| Crystal | System | Functional | Remark | Harmonic wavenumber [cm-1] |
|---|---|---|---|---|
| low-cristobalite SiO2(101) (single-silanol coverage: 4.9 nm⁻²) | band of the bend of SH bonded to Mo (one mode per cell) at the reacting site after the step O-MoCl4* + H2S → O-MoCl3(SH)* + HCl (earlier: MoCl5 binds at O-H and loses Cl as HCl), cell area 1.6 nm² | rev-vdW-DF2 | such values missed their lab check in r2SCAN+rVV10; the product may have lower forms | 701 |